Calculated properties

Within GGA-PBEsol, a nanosheet of Bi2SeTe2 (remark: without LO-TO splitting) is found to have a top zone-centre optical mode of 161 cm⁻¹.

Within LDA, trigonal AgInAsCl (P3m1) ((0001) in-plane biaxial strain of +2%, no out-of-plane cell relaxation) (remark: without LO-TO splitting) is found to have a top zone-centre optical mode of 230 cm⁻¹.